Simulation summary

rhombohedral GaMg2O6V [R3], same cell size and shape as Mg2InVO6
functional: DSH
calculated minimum direct energy gap: 4.576 eV